[LDA] ordered Ba0.5Sr0.5Si2 (space group P2/m), +1.5% biaxial strain parallel to (010), zero out-of-plane strain: mean density of states in a window of roughly ±0.2 eV centred on EF = 0.257 states/eV per atom, strain energy per atom = 4.403 meV atom⁻¹, half-trace of the in-plane stress tensor (compression negative) = 1.963 GPa
[GGA-PBEsol] HfZrTiN3 (space group P3m1), -1.5% biaxial strain in the (0001) plane: mean density of states in a window of roughly ±0.2 eV centred on EF = 0.332 states/eV per atom, strain energy per atom = 7.097 meV atom⁻¹, half-trace of the in-plane stress tensor (compression negative) = -7.182 GPa